Calculated properties

RPBE on r2SCAN geometries gives the recoil ejection of HfF5 from the surface of rearranged form of amorphous HfO2 with F, then modified (added HF: 6.7 per nm²) (outward kick normal to the surface on all of HfF5 including shared ligands, 2 Hf-F and 3 F-Hf bonds to the surface, Hf 1.62 Å below the highest atom, A = 1.19 nm², T = 0 K) (remark: not checked against measurements; a learned potential made the glass) an energy to remove a neutral HfF5 fragment to infinity without any relaxation of 9.93 eV.